Calculated properties

monoclinic IrCo₇Ni₂ in #12, (100) slab, 12.5 Å slab by HSE06 → density of electronic states g(E) within roughly 0.2 eV on either side of the Fermi level 0.296 states/eV per atom, spin polarisation near the Fermi level -3.66 %, maximum local spin moment 2.191 μ_B
B2 ScPt in Pm-3m, (110) surface, 13.8 Å film by PBEsol → density of electronic states g(E) within roughly 0.2 eV on either side of the Fermi level 0.618 states/eV per atom
tetragonal ZnAl in #123, (110) slab, 11.9 Å slab by HSE06 → density of electronic states g(E) within roughly 0.2 eV on either side of the Fermi level 0.323 states/eV per atom
orthorhombic YIrSi in #62, (010) slab, 6.3 Å slab by LDA → density of electronic states g(E) within roughly 0.2 eV on either side of the Fermi level 0.602 states/eV per atom
hexagonal TiCu₃Al₂ in #194, (101̄0) slab, 3.5 Å slab by r2SCAN+rVV10 → density of electronic states g(E) within roughly 0.2 eV on either side of the Fermi level 0.727 states/eV per atom
CaFeNiAs2, (100) film, about 8 Å thick, with Sb for the outermost As by HSE06 → density of electronic states g(E) within roughly 0.2 eV on either side of the Fermi level 0.229 states/eV per atom, spin polarisation near the Fermi level 3.71 %, maximum local spin moment 3.022 μ_B
tetragonal Zr₄RuRh in #123, (101) slab, 12.5 Å slab by optB88-vdW → density of electronic states g(E) within roughly 0.2 eV on either side of the Fermi level 0.871 states/eV per atom
tetragonal Ti₃CN₂ in #129, (001) slab, 12.7 Å slab by BEEF-vdW → density of electronic states g(E) within roughly 0.2 eV on either side of the Fermi level 0.360 states/eV per atom
hexagonal Pd₃Au₃Ga₂ in #189, (101̄0) slab, 6.1 Å slab by HSE06 → density of electronic states g(E) within roughly 0.2 eV on either side of the Fermi level 0.266 states/eV per atom
tetragonal Ti₃FeRh₂ in #123 by r²SCAN → density of electronic states g(E) within roughly 0.2 eV on either side of the Fermi level 0.813 states/eV per atom
hexagonal Zr₆AlAs₂ in #189, (101̄0) slab, 6.3 Å slab by r2SCAN+D3(BJ) → density of electronic states g(E) within roughly 0.2 eV on either side of the Fermi level 1.308 states/eV per atom
TaPd₂Zn, (110)-cut slab, thickness of about 8 Å, with substitution of the outermost Pd by Co by PBEsol → density of electronic states g(E) within roughly 0.2 eV on either side of the Fermi level 0.913 states/eV per atom, spin polarisation near the Fermi level -15.09 %, maximum local spin moment 0.490 μ_B